compound & symmetry & method & result \\
\hline
TaNb2AsP2 & Cm & GGA-PBEsol & mean distance from Nb to its 6 nearest neighbours 2.546 Å; mean distance from Ta to its 6 nearest neighbours 2.555 Å \\
Ti2NbSnS8 & P-1 & PBE+D3(BJ) & mean distance from Nb to its 6 nearest neighbours 2.463 Å \\
TaVNbTiO₈ & #6 & r²SCAN & mean distance from Nb to its 6 nearest neighbours 2.043 Å; mean distance from V to its 6 nearest neighbours 2.031 Å \\